Relaxed structures from a DFT study of these cases:
- an N dangling bond (backed by two Si and one Ga) with added F near the interface of Si3N4 on the polar faces of Al0.25Ga0.75N
- an N dangling bond (backed by two Si and one Ga) near the interface of Si3N4 on the polar faces of Al0.25Ga0.75N

They can include metastable forms and reference structures, such as a clean host or a free molecule. Learned potentials proposed many of the starting structures, and made any amorphous part.

A periodic cell (Al20FGa55H20N146Si50, charge -2), relaxed in r2SCAN:
292
Lattice="11.4786 0 0 -0.4415 11.4701 0 -0.3003 -0.2072 23.7841" pbc="T T T"
H 7.269 10.311 0.011
N 10.194 1.199 0.47
N 0.036 6.628 0.54
N 9.169 4.407 0.676
N 6.988 1.977 0.773
N 3.826 2.714 0.831
N 0.743 3.521 0.835
N 6.088 5.025 0.764
N 2.122 8.893 0.826
N 10.559 9.676 0.807
N 4.301 11.075 0.774
N 1.632 0.411 0.933
N 3.099 5.803 0.931
N 8.3 7.367 0.911
N 5.24 8.037 0.896
N 7.465 10.419 0.995
Ga 8.74 2.495 1.235
Al 0.402 1.675 1.345
Ga 10.136 7.853 1.325
Al 9.247 10.965 1.301
Ga 6.533 0.274 1.413
Ga 3.356 0.891 1.426
Ga 5.685 3.185 1.387
Ga 2.575 4.095 1.448
Ga 10.945 4.87 1.395
Ga 7.831 5.568 1.44
Al 4.76 6.264 1.44
Ga 1.788 7.044 1.365
Al 0.837 10.183 1.4
Ga 6.983 8.629 1.532
Ga 3.898 9.325 1.484
N 8.789 2.509 3.24
N 9.226 10.931 3.216
N 0.357 1.748 3.257
N 5.66 3.314 3.343
N 10.962 4.84 3.304
N 10.1 7.835 3.281
N 0.86 10.067 3.308
N 6.526 0.199 3.357
N 3.489 0.947 3.37
N 2.574 4.052 3.392
N 7.823 5.541 3.359
N 4.822 6.321 3.358
N 1.735 7.104 3.358
N 6.945 8.605 3.437
N 3.895 9.31 3.406
Ga 1.682 0.437 3.914
Ga 10.096 1.235 3.933
Ga 6.995 2.007 3.925
Ga 9.2 4.28 3.949
Al 3.041 5.821 3.923
Ga 10.545 9.642 3.922
Ga 3.901 2.747 3.98
Ga 0.804 3.511 3.959
Al 6.085 5.048 3.967
Ga -0.033 6.602 3.987
Ga 8.33 7.335 3.973
Al 5.214 8.069 4.007
Al 2.136 8.847 3.988
Ga 7.454 10.427 3.961
Ga 4.343 11.135 4.025
N 6.106 5.031 5.845
N 3.001 5.833 5.839
N 1.691 0.448 5.876
N 10.097 1.218 5.877
N 6.987 1.947 5.886
N 3.894 2.739 5.913
N 0.776 3.536 5.904
N 9.254 4.292 5.891
N -0.028 6.548 5.93
N 8.335 7.349 5.903
N 5.191 8.117 5.88
N 2.166 8.839 5.883
N 10.535 9.64 5.865
N 7.423 10.445 5.905
N 4.371 11.115 5.968
Al 6.548 0.203 6.528
Ga 8.76 2.488 6.512
Ga 5.668 3.247 6.535
Ga 2.57 4.04 6.527
Al 10.986 4.791 6.524
Ga 7.869 5.545 6.503
Ga 4.777 6.306 6.525
Al 1.725 7.083 6.495
Ga 10.115 7.863 6.531
Ga 6.975 8.634 6.504
Al 3.896 9.352 6.524
Ga 0.832 10.131 6.544
Ga 9.212 10.907 6.54
Ga 3.455 0.951 6.559
Ga 0.384 1.731 6.555
N 6.54 0.203 8.418
N 8.759 2.49 8.439
N 11.002 4.778 8.409
N 7.824 5.538 8.428
N 1.734 7.08 8.375
N 6.945 8.615 8.436
N 3.927 9.31 8.404
N 3.422 0.98 8.502
N 0.418 1.694 8.508
N 5.629 3.265 8.474
N 2.616 3.992 8.47
N 4.835 6.296 8.47
N 10.111 7.897 8.461
N 0.847 10.169 8.5
N 9.215 10.904 8.48
Ga 9.208 4.299 9.03
Ga -0.032 6.589 9.034
Ga 8.317 7.35 9.013
Al 5.226 8.07 9.041
Ga 10.09 1.227 9.113
Ga 6.979 1.987 9.105
Al 3.897 2.735 9.115
Al 6.104 5.002 9.077
Ga 3.03 5.794 9.111
Ga 2.159 8.842 9.119
Ga 7.429 10.4 9.089
Ga 4.314 11.12 9.073
Al 1.712 0.436 9.151
Ga 0.857 3.506 9.16
Ga 10.561 9.682 9.194
N 9.208 4.304 10.937
N -0.006 6.632 10.947
N 8.349 7.38 10.906
N 5.22 8.065 10.917
N 1.654 0.421 11.036
N 10.073 1.288 11.043
N 7.055 1.958 11.045
N 3.889 2.721 10.979
N 6.125 4.949 10.955
N 2.976 5.822 11.036
N 7.438 10.4 11.035
N 4.273 11.032 10.996
N 0.837 3.482 11.142
N 2.188 8.792 11.078
N 10.558 9.741 11.193
Ga 10.983 4.85 11.544
Ga 6.471 0.161 11.602
Al 0.362 1.689 11.649
Al 8.787 2.574 11.58
Ga 7.854 5.607 11.565
Ga 4.791 6.231 11.603
Ga 10.107 7.888 11.605
Ga 6.988 8.589 11.567
Al 3.943 9.255 11.61
Ga 3.439 0.946 11.716
Ga 5.653 3.151 11.738
Al 1.689 7.046 11.685
Ga 9.133 11.022 11.768
Ga 2.664 4.03 11.879
Ga 0.947 10.111 11.863
H 0.257 1.455 13.223
H 3.394 0.894 13.26
N 6.134 0.021 13.431
N 9.008 2.954 13.367
N 8.202 5.854 13.409
N 10.825 5.216 13.454
N 5.071 6.113 13.46
N 1.413 7.157 13.549
N 10.043 7.884 13.505
N 7.009 8.329 13.46
N 5.36 2.903 13.619
N 4.077 8.702 13.554
N 3.072 4.355 13.68
N 9.057 0 13.786
N 1.572 9.824 13.818
H 0.025 4.561 13.878
Si 9.146 4.581 13.921
H 4.282 9.64 13.942
Si 8.436 7.459 13.986
Si 5.521 7.612 14.037
Si -0.195 6.857 14.113
H 0.525 2.667 14.309
Si 4.98 4.571 14.321
Si 2.404 8.346 14.309
H 9.357 10.985 14.341
Si 5.708 1.438 14.403
Si 6.989 11.197 14.49
Si 8.872 1.753 14.562
F 6.591 4.542 14.871
N 0.626 3.416 15.002
Si 2.267 3.967 15.085
Si 0.917 10.608 15.115
N 7.33 1.376 15.175
N 1.559 0.804 15.399
N 10.688 10.664 15.537
N 9.274 4.341 15.578
N 8.474 7.878 15.708
N 4.695 0.495 15.763
N 10.147 1.859 15.758
N 3.36 2.775 15.777
N 5.7 7.664 15.762
N 6.608 10.19 15.8
N -0.383 6.818 15.874
Si 10.679 3.48 15.998
N 4.614 4.883 16.043
N 2.819 8.066 16.004
Si -0.064 0.825 16.132
Si 3.067 1.2 16.144
H 9.009 5.081 16.209
N 1.92 5.292 16.263
Si 7.04 8.601 16.289
Si 9.802 7.596 16.744
Si 4.377 7.928 16.745
Si 5.265 10.886 16.75
N 1.285 10.017 16.764
H 6.382 2.112 16.935
Si 4.508 3.397 16.896
Si 0.484 5.769 17.006
Si 3.381 5.415 17.094
Si -0.364 10.207 17.151
Si 2.524 9.171 17.449
N 4.258 9.584 17.394
N 11.073 4.218 17.476
N 5.673 2.393 17.621
H 6.79 6.053 17.695
N 2.622 1.334 17.812
N 10.294 8.928 17.798
N -0.142 0.321 17.87
N 9.386 6.447 17.944
N 6.857 0.134 18.039
N 4.006 6.738 17.983
N 7.091 8.77 18.013
N 3.442 4.035 18.131
H 2.07 0.586 18.199
H 8.777 2.129 18.429
N 0.59 6.759 18.46
Si 7.915 5.997 18.641
Si 7.368 10.367 18.73
Si 2.641 2.727 18.803
Si 10.054 3.889 18.893
Si 5.924 1.284 19.004
N 9.628 2.207 18.984
N 8.339 4.433 19.194
Si 10.551 6.518 19.227
N 2.107 8.858 19.202
Si 10.357 0.689 19.268
N 8.973 10.677 19.371
Si 10.106 9.303 19.494
Si 6.495 8.133 19.568
Si 4.254 6.292 19.679
N 4.974 -0.048 19.823
N 1.254 3.02 19.83
Si 1.593 7.279 19.799
N 10.905 4.983 19.939
N 3.755 2.324 20.034
N 5.414 4.918 20.036
N 7.49 6.866 20.105
N 4.894 7.934 20.145
N 6.373 2.485 20.246
N 2.546 5.874 20.158
N 9.892 7.779 20.178
N 6.633 9.763 20.173
Si 7.092 4.05 20.288
N 2.132 0.317 20.387
Si 1.71 10.064 20.441
Si 1.103 4.657 20.463
N -0.036 9.889 20.465
Si 4.87 3.384 20.611
Si 3.765 0.753 20.658
Si 4.777 9.746 20.654
Si 1.114 1.598 20.913
N 10.975 0.936 21.005
H -0.397 10.705 20.975
Si 8.683 7.381 21.319
N 0.692 7.382 21.436
H 0.146 8.243 21.391
N 3.133 9.877 21.541
Si 7.253 10.099 21.767
N 8.357 0.288 22.018
N 7.342 4.324 22.035
N 0.759 4.832 22.185
N 9.535 6.037 22.223
N 8.197 8.751 22.183
N 4.065 0.943 22.343
N 4.501 3.658 22.278
N 5.528 10.153 22.266
H 7.553 0.832 22.353
Si 9.8 1.259 22.363
N 1.657 2.298 22.402
N 10.098 3.039 22.38
H 5.477 6.151 22.404
Si -0.173 6.247 22.499
Si 8.95 4.409 22.683
Si 5.762 4.755 22.791
Si 4.044 10.827 22.807
Si 3.416 2.418 22.891
Si 0.361 3.353 22.895
H 1.897 8.663 23.588
H 10.202 9.443 23.567
H 7.945 7.318 23.683
H 4.97 7.889 23.66

A periodic cell (Al20FGa55H20N146Si50, charge -1, net moment 1 μB), relaxed in r2SCAN:
292
Lattice="11.4786 0 0 -0.4415 11.4701 0 -0.3003 -0.2072 23.7841" pbc="T T T"
H 7.263 10.305 0.011
N 10.192 1.198 0.468
N 0.035 6.628 0.541
N 9.168 4.406 0.676
N 6.985 1.976 0.772
N 3.827 2.713 0.831
N 0.743 3.519 0.837
N 6.085 5.024 0.764
N 2.121 8.892 0.827
N 10.557 9.676 0.808
N 4.298 11.076 0.771
N 1.631 0.411 0.934
N 3.097 5.801 0.934
N 8.297 7.367 0.911
N 5.238 8.037 0.899
N 7.462 10.417 0.995
Ga 8.736 2.494 1.234
Al 0.4 1.673 1.345
Ga 10.133 7.853 1.325
Al 9.243 10.963 1.3
Ga 6.531 0.273 1.414
Ga 3.354 0.89 1.428
Ga 5.684 3.184 1.39
Ga 10.944 4.869 1.396
Ga 7.829 5.568 1.441
Al 4.758 6.264 1.443
Ga 1.787 7.043 1.367
Al 0.835 10.181 1.4
Ga 2.574 4.094 1.45
Ga 6.981 8.627 1.535
Ga 3.896 9.326 1.484
N 8.784 2.506 3.24
N 9.222 10.927 3.217
N 0.353 1.745 3.259
N 5.657 3.312 3.346
N 10.959 4.837 3.305
N 10.097 7.833 3.282
N 0.857 10.063 3.309
N 6.522 0.197 3.359
N 3.487 0.944 3.372
N 2.572 4.048 3.395
N 7.819 5.539 3.361
N 4.82 6.319 3.362
N 1.733 7.102 3.361
N 6.942 8.603 3.441
N 3.893 9.309 3.408
Ga 1.68 0.433 3.909
Ga 10.091 1.232 3.93
Ga 6.992 2.003 3.925
Ga 9.195 4.276 3.945
Al 3.039 5.818 3.921
Ga 10.542 9.64 3.919
Ga 3.898 2.743 3.981
Ga 0.801 3.508 3.957
Al 6.082 5.046 3.968
Ga -0.036 6.601 3.983
Ga 8.326 7.333 3.973
Al 5.211 8.067 4.008
Al 2.134 8.844 3.989
Ga 7.45 10.425 3.962
Ga 4.34 11.132 4.027
N 6.102 5.027 5.848
N 2.998 5.828 5.841
N 1.69 0.442 5.875
N 10.088 1.212 5.876
N 6.982 1.943 5.889
N 3.892 2.734 5.918
N 0.772 3.53 5.906
N 9.246 4.286 5.89
N -0.031 6.546 5.929
N 8.33 7.346 5.907
N 5.188 8.112 5.884
N 2.164 8.835 5.888
N 10.531 9.637 5.866
N 7.416 10.441 5.91
N 4.367 11.11 5.975
Al 6.543 0.2 6.531
Ga 0.378 1.72 6.541
Ga 8.754 2.483 6.508
Ga 5.665 3.244 6.533
Ga 2.569 4.035 6.521
Al 10.978 4.789 6.508
Ga 7.865 5.541 6.499
Ga 4.773 6.301 6.522
Al 1.722 7.077 6.49
Ga 10.111 7.859 6.525
Ga 6.97 8.63 6.505
Al 3.893 9.346 6.526
Ga 0.828 10.126 6.54
Ga 9.206 10.901 6.536
Ga 3.45 0.946 6.556
N 6.533 0.203 8.428
N 8.75 2.484 8.442
N 10.988 4.778 8.394
N 7.819 5.535 8.431
N 1.733 7.071 8.377
N 6.938 8.61 8.444
N 3.925 9.301 8.413
N 3.419 0.974 8.509
N 0.408 1.675 8.496
N 5.626 3.264 8.48
N 2.612 3.985 8.475
N 4.831 6.289 8.474
N 10.109 7.893 8.459
N 0.844 10.162 8.503
N 9.206 10.895 8.481
Ga 9.201 4.292 9.019
Ga -0.036 6.583 9.021
Ga 8.315 7.347 9.005
Al 5.222 8.057 9.047
Al 1.707 0.429 9.147
Ga 10.08 1.218 9.104
Ga 6.971 1.989 9.11
Al 3.9 2.727 9.105
Ga 0.831 3.492 9.104
Al 6.101 5.001 9.075
Ga 3.031 5.79 9.102
Ga 2.154 8.835 9.112
Ga 7.421 10.396 9.088
Ga 4.31 11.112 9.07
Ga 10.555 9.677 9.186
N 9.206 4.297 10.931
N -0.004 6.623 10.94
N 8.353 7.379 10.904
N 5.214 8.034 10.935
N 1.656 0.417 11.046
N 10.058 1.278 11.04
N 3.902 2.714 10.988
N 6.131 4.955 10.963
N 2.984 5.807 11.049
N 7.423 10.399 11.043
N 4.267 11.017 11.002
N 7.034 1.974 11.063
N 0.799 3.462 11.072
N 2.183 8.779 11.078
N 10.552 9.738 11.194
Ga 10.979 4.841 11.518
Ga 6.46 0.169 11.597
Al 0.346 1.684 11.632
Al 8.781 2.571 11.58
Ga 7.874 5.607 11.553
Ga 4.802 6.198 11.636
Ga 10.11 7.882 11.596
Ga 6.986 8.581 11.56
Al 3.937 9.237 11.6
Ga 3.44 0.926 11.712
Ga 2.6 3.986 11.728
Al 1.686 7.037 11.675
Ga 5.651 3.192 11.756
Ga 9.122 11.016 11.762
Ga 0.939 10.098 11.855
H 0.254 1.508 13.214
H 3.458 0.966 13.263
N 6.116 0.101 13.43
N 9.008 2.954 13.369
N 10.849 5.194 13.441
N 8.209 5.836 13.409
N 5.134 6.07 13.527
N 10.058 7.858 13.497
N 7.016 8.313 13.454
N 2.785 4.276 13.576
N 1.442 7.109 13.553
N 4.081 8.674 13.552
N 5.42 3.066 13.707
N 9.036 0.014 13.794
N 1.566 9.795 13.815
H 0.035 4.532 13.867
Si 9.183 4.577 13.916
H 4.281 9.612 13.942
Si 8.449 7.45 13.985
Si -0.182 6.835 14.113
Si 5.534 7.626 14.05
H 0.484 2.67 14.332
Si 2.405 8.329 14.315
H 9.328 10.987 14.35
Si 5.708 1.492 14.435
Si 5.389 4.662 14.494
Si 6.967 11.234 14.489
Si 8.873 1.76 14.569
N 0.578 3.381 15.066
Si 2.187 3.947 15.126
Si 0.907 10.593 15.107
N 7.32 1.415 15.188
F 6.863 4.605 15.152
N 1.548 0.793 15.368
N 10.68 10.657 15.533
N 9.314 4.364 15.575
N 3.344 2.794 15.709
N 8.482 7.886 15.702
N 4.689 0.532 15.756
N 10.115 1.844 15.789
N 5.708 7.675 15.768
N 6.59 10.204 15.779
N -0.372 6.813 15.87
N 2.824 8.059 16.005
Si -0.074 0.82 16.128
Si 3.046 1.212 16.108
Si 10.651 3.462 16.051
N 4.682 4.862 16.059
H 8.992 5.074 16.211
N 1.94 5.302 16.238
Si 7.052 8.621 16.286
Si 9.81 7.596 16.743
Si 5.261 10.906 16.749
Si 4.383 7.949 16.751
N 1.283 10.016 16.754
Si 4.491 3.371 16.891
H 6.393 2.127 16.952
Si 0.49 5.767 17.009
Si 3.412 5.425 17.076
Si -0.365 10.208 17.151
N 4.249 9.604 17.379
N 11.084 4.22 17.501
Si 2.518 9.175 17.451
N 5.658 2.388 17.618
H 6.801 6.058 17.694
N 2.606 1.369 17.773
N 10.299 8.927 17.797
N -0.135 0.323 17.865
N 9.395 6.448 17.942
N 6.854 0.143 18.033
N 4.024 6.74 17.972
N 7.094 8.787 18.005
N 3.422 4.032 18.089
H 2.078 0.604 18.167
H 8.77 2.142 18.466
N 0.601 6.757 18.454
Si 7.923 6.001 18.643
Si 7.37 10.38 18.73
Si 2.632 2.735 18.799
Si 10.062 3.896 18.918
Si 5.916 1.284 19.011
N 9.64 2.213 18.991
N 8.347 4.437 19.198
Si 10.559 6.524 19.227
N 2.109 8.86 19.196
Si 10.364 0.692 19.27
N 8.977 10.683 19.363
Si 10.107 9.307 19.494
Si 6.502 8.142 19.564
Si 4.264 6.297 19.68
N 4.972 -0.047 19.816
N 1.26 3.028 19.835
Si 1.6 7.281 19.8
N 3.771 2.324 20.002
N 5.414 4.917 20.021
N 10.915 4.996 19.951
N 7.494 6.874 20.099
N 4.897 7.941 20.132
N 6.38 2.487 20.241
N 2.557 5.877 20.15
N 9.896 7.783 20.176
N 6.635 9.771 20.169
Si 7.097 4.053 20.291
N 2.134 0.326 20.366
Si 1.712 10.071 20.435
Si 1.111 4.663 20.474
N -0.032 9.893 20.459
Si 4.874 3.385 20.608
Si 3.765 0.758 20.651
Si 4.778 9.75 20.653
Si 1.115 1.599 20.915
N 10.979 0.936 21.004
H -0.393 10.706 20.975
Si 8.687 7.385 21.32
N 0.697 7.381 21.429
H 0.154 8.243 21.386
N 3.132 9.883 21.534
Si 7.254 10.105 21.767
N 8.357 0.293 22.013
N 7.34 4.329 22.033
N 0.767 4.835 22.191
N 9.536 6.04 22.222
N 8.198 8.757 22.177
N 4.064 0.947 22.333
N 4.498 3.658 22.271
N 5.527 10.158 22.261
H 7.554 0.836 22.353
Si 9.8 1.261 22.366
N 1.659 2.299 22.401
N 10.1 3.042 22.377
H 5.468 6.149 22.399
Si -0.171 6.248 22.502
Si 8.95 4.412 22.685
Si 5.758 4.755 22.794
Si 4.043 10.831 22.805
Si 3.416 2.419 22.893
Si 0.362 3.354 22.897
H 1.896 8.662 23.589
H 10.201 9.442 23.568
H 7.94 7.316 23.684
H 4.968 7.887 23.662

A periodic cell (Al20FGa55H20N146Si50, charge +1, net moment 1 μB), relaxed in HSE06:
292
Lattice="11.4786 0 0 -0.4415 11.4701 0 -0.3003 -0.2072 23.7841" pbc="T T T"
H 7.308 10.307 0.022
N 10.198 1.202 0.474
N 0.039 6.633 0.534
N 9.172 4.409 0.678
N 6.992 1.981 0.8
N 3.832 2.716 0.832
N 0.751 3.524 0.837
N 6.088 5.026 0.765
N 2.125 8.901 0.847
N 10.565 9.682 0.829
N 4.304 11.079 0.77
N 8.306 7.372 0.923
N 5.245 8.042 0.918
N 1.638 0.417 0.959
N 3.1 5.806 0.965
N 7.473 10.42 1.01
Ga 8.743 2.499 1.244
Ga 10.141 7.86 1.335
Al 9.254 10.97 1.32
Ga 6.54 0.274 1.421
Ga 3.364 0.895 1.438
Al 0.407 1.679 1.357
Ga 5.688 3.19 1.399
Ga 10.951 4.873 1.395
Ga 7.833 5.574 1.443
Ga 1.789 7.052 1.374
Al 0.841 10.19 1.424
Ga 2.579 4.095 1.46
Al 4.764 6.269 1.456
Ga 6.989 8.631 1.548
Ga 3.902 9.33 1.496
N 9.232 10.937 3.237
N 0.362 1.757 3.274
N 8.796 2.515 3.253
N 10.967 4.846 3.309
N 10.107 7.841 3.295
N 0.866 10.076 3.332
N 6.531 0.204 3.371
N 3.499 0.956 3.386
N 5.665 3.321 3.359
N 2.579 4.054 3.408
N 7.829 5.546 3.367
N 4.83 6.328 3.377
N 1.737 7.113 3.373
N 3.902 9.322 3.423
N 6.952 8.613 3.456
Ga 1.691 0.447 3.913
Ga 10.102 1.242 3.938
Ga 7.002 2.012 3.924
Ga 9.206 4.286 3.948
Al 3.045 5.829 3.918
Ga 10.552 9.647 3.929
Ga 3.908 2.755 3.989
Ga 0.806 3.521 3.962
Al 6.092 5.055 3.975
Ga -0.029 6.608 3.99
Ga 8.335 7.341 3.975
Al 5.22 8.078 4.013
Al 2.143 8.854 3.997
Ga 7.458 10.434 3.966
Ga 4.35 11.143 4.033
N 1.703 0.459 5.892
N 10.105 1.226 5.894
N 6.995 1.957 5.902
N 3.903 2.75 5.937
N 0.782 3.542 5.922
N 9.258 4.298 5.901
N 6.114 5.041 5.864
N 3.006 5.841 5.852
N -0.024 6.557 5.942
N 8.343 7.359 5.913
N 5.198 8.126 5.896
N 2.171 8.851 5.901
N 10.545 9.65 5.882
N 7.43 10.454 5.921
N 4.376 11.128 5.989
Al 6.557 0.212 6.526
Ga 0.393 1.734 6.549
Ga 8.77 2.496 6.506
Ga 5.679 3.257 6.53
Ga 2.576 4.05 6.515
Al 10.989 4.801 6.516
Ga 7.882 5.557 6.492
Ga 4.78 6.319 6.51
Al 1.728 7.093 6.487
Ga 10.121 7.872 6.526
Ga 6.983 8.642 6.497
Al 3.901 9.362 6.519
Ga 0.84 10.145 6.543
Ga 9.219 10.914 6.534
Ga 3.46 0.962 6.557
N 6.549 0.214 8.436
N 11 4.79 8.415
N 7.837 5.553 8.432
N 1.736 7.093 8.385
N 6.953 8.622 8.444
N 3.931 9.326 8.414
N 3.435 1 8.53
N 0.429 1.694 8.527
N 8.769 2.497 8.454
N 5.646 3.282 8.501
N 2.619 4.005 8.489
N 4.833 6.312 8.48
N 10.118 7.909 8.47
N 0.859 10.191 8.523
N 9.223 10.909 8.488
Ga 9.208 4.307 9.018
Al 6.12 5.036 9.043
Ga -0.032 6.602 9.019
Ga 8.326 7.361 9.005
Al 5.233 8.089 9.021
Ga 4.324 11.129 9.047
Ga 10.099 1.227 9.098
Ga 6.999 1.992 9.085
Al 3.911 2.755 9.084
Ga 0.842 3.51 9.108
Ga 3.029 5.814 9.078
Ga 2.163 8.856 9.105
Ga 7.441 10.402 9.071
Al 1.73 0.451 9.164
Ga 10.57 9.69 9.18
N 9.207 4.31 10.942
N 6.143 5.01 10.949
N -0.008 6.64 10.947
N 8.357 7.388 10.914
N 5.219 8.081 10.916
N 10.088 1.283 11.042
N 3.922 2.766 11.011
N 7.448 10.402 11.034
N 4.279 11.043 10.996
N 1.716 0.454 11.108
N 7.057 1.973 11.075
N 0.822 3.492 11.119
N 2.972 5.83 11.052
N 2.189 8.8 11.08
N 10.574 9.754 11.202
Ga 10.97 4.868 11.522
Ga 4.795 6.275 11.544
Ga 6.488 0.148 11.579
Al 0.36 1.703 11.646
Al 8.819 2.574 11.573
Ga 5.708 3.24 11.591
Ga 7.889 5.628 11.569
Ga 10.109 7.903 11.599
Ga 6.995 8.592 11.556
Al 3.936 9.261 11.6
Ga 3.511 0.953 11.671
Ga 2.599 4.038 11.69
Al 1.671 7.072 11.674
Ga 9.145 11.018 11.744
Ga 0.949 10.108 11.863
H 0.275 1.528 13.227
H 3.91 1.191 13.289
N 6.089 -0.09 13.402
N 9.046 2.926 13.365
N 10.805 5.206 13.45
N 6.976 8.268 13.446
N 8.123 5.794 13.465
N 4.956 6.114 13.462
N 10.009 7.836 13.496
N 1.414 7.119 13.559
N 4.054 8.686 13.557
N 2.925 4.262 13.706
N 9.03 -0.018 13.793
N 5.474 3.135 13.754
N 1.561 9.813 13.818
H -0.019 4.538 13.872
Si 9.158 4.557 13.912
H 4.266 9.624 13.933
Si 8.41 7.419 14.001
Si 5.484 7.63 14.046
Si -0.218 6.841 14.117
H 0.424 2.658 14.309
F 6.658 3.736 14.315
Si 4.561 4.696 14.269
Si 2.387 8.34 14.321
H 9.329 10.965 14.346
Si 5.567 1.244 14.401
Si 8.829 1.714 14.537
Si 6.965 11.15 14.465
N 0.507 3.389 15.026
N 7.231 1.354 15.07
Si 0.882 10.592 15.11
Si 2.085 3.928 15.223
N 1.507 0.801 15.358
N 10.663 10.644 15.538
N 9.177 4.323 15.582
N 4.628 0.465 15.748
N 3.31 2.778 15.678
N 8.458 7.86 15.71
N 10.063 1.825 15.777
N 5.681 7.649 15.755
N 6.581 10.173 15.789
N -0.402 6.796 15.868
Si 10.56 3.452 16.04
N 4.677 4.853 15.973
N 2.802 8.038 16.011
Si -0.124 0.803 16.134
Si 3.001 1.178 16.113
H 8.993 5.112 16.184
N 1.915 5.279 16.282
Si 7.028 8.586 16.297
N 1.281 10.027 16.747
Si 4.518 3.357 16.845
Si 9.793 7.593 16.754
Si 4.368 7.936 16.752
Si 5.263 10.867 16.775
H 6.386 2.056 16.898
Si 0.439 5.763 17.026
Si 3.414 5.416 17.089
Si -0.369 10.203 17.16
N 4.233 9.582 17.371
N 11.037 4.217 17.469
Si 2.5 9.163 17.451
N 5.657 2.351 17.553
H 6.804 6.058 17.695
N 2.579 1.382 17.756
N 10.293 8.92 17.795
N -0.145 0.322 17.86
N 9.394 6.441 17.948
N 6.827 0.131 18.023
N 3.465 4 18.043
N 4.045 6.716 17.965
N 7.07 8.773 18.008
H 1.987 0.652 18.129
N 0.584 6.755 18.448
H 8.716 2.149 18.572
Si 7.922 6.002 18.653
Si 7.355 10.371 18.729
Si 2.658 2.727 18.804
Si 10.046 3.896 18.917
Si 5.882 1.285 19.007
N 9.642 2.215 18.98
N 8.345 4.437 19.2
Si 10.552 6.523 19.244
N 2.1 8.849 19.182
Si 10.357 0.691 19.28
N 8.966 10.683 19.347
Si 10.095 9.306 19.493
Si 6.495 8.134 19.577
Si 4.268 6.294 19.692
N 4.969 -0.062 19.804
N 1.294 3.035 19.827
Si 1.59 7.271 19.792
N 10.923 4.984 19.935
N 3.822 2.291 19.959
N 5.408 4.911 20.02
N 2.553 5.865 20.119
N 7.487 6.865 20.104
N 4.887 7.936 20.128
N 6.389 2.494 20.207
N 9.881 7.786 20.179
N 6.631 9.765 20.169
N 2.13 0.33 20.342
Si 7.097 4.063 20.296
N -0.034 9.897 20.435
Si 1.709 10.072 20.419
Si 1.115 4.663 20.474
Si 4.887 3.371 20.61
Si 3.763 0.731 20.653
Si 4.775 9.75 20.654
Si 1.119 1.601 20.91
N 10.982 0.936 20.999
H -0.391 10.707 20.956
Si 8.678 7.379 21.329
N 0.686 7.365 21.398
H 0.142 8.226 21.351
N 3.13 9.902 21.512
Si 7.251 10.1 21.77
N 8.367 0.281 22.022
N 7.339 4.324 22.032
N 0.766 4.831 22.184
N 9.536 6.032 22.214
N 8.182 8.747 22.178
N 4.058 0.945 22.327
N 4.5 3.644 22.263
N 5.521 10.157 22.251
H 7.564 0.828 22.352
Si 9.805 1.256 22.383
N 1.662 2.3 22.394
N 10.103 3.036 22.382
H 5.453 6.136 22.392
Si -0.176 6.241 22.498
Si 8.951 4.405 22.69
Si 5.755 4.748 22.796
Si 4.044 10.834 22.807
Si 3.414 2.414 22.898
Si 0.362 3.351 22.899
H 1.894 8.683 23.611
H 10.221 9.46 23.591
H 7.95 7.328 23.698
H 4.976 7.886 23.683
